Simulation summary

Within evGW0, LiSbO3 [Pnna] is found to have a calculated band gap of 5.4 eV.
Within DFT-r2SCAN, PtCaSr [Pnma] is found to have a calculated band gap of 0.0 eV.
tetragonal YOCl was studied in DFT-HSE06, where its calculated band gap equals 6.6 eV.
CrVO4-type InPO4 [Cmcm] was studied in DD-r²SCANH with spin-orbit coupling, where its calculated band gap equals 6.5 eV. In experiments on InPO4 (Cmcm), the band gap is 4.5 eV (orthorhombic).
Rb2P2S6 [Immm] was studied in DFT-HSE06, where its calculated band gap equals 2.9 eV.
CdSiSe2S [C2221] was studied in DD-r²SCANH with spin-orbit coupling, where its calculated band gap equals 3.8 eV.
Within DFT-HSE06, KSnF3 [Imm2] is found to have a calculated band gap of 5.1 eV.
Within DFT-HSE06, CuCoK2H6 [I4/mmm] is found to have a calculated band gap of 2.0 eV.
Within DD-r²SCANH with spin-orbit coupling, TaLi5O5 [C2/m] is found to have a calculated band gap of 6.9 eV.
3R-MoS2 [R3m] was studied in DFT-HSE06, where its calculated band gap equals 1.4 eV.
BaBr2 [P4/n] was studied in r²SCAN+rVV10, where its calculated band gap equals 4.7 eV.
Within DFT-HSE06, MgBaAs2O7 [P-1] is found to have a calculated band gap of 5.3 eV.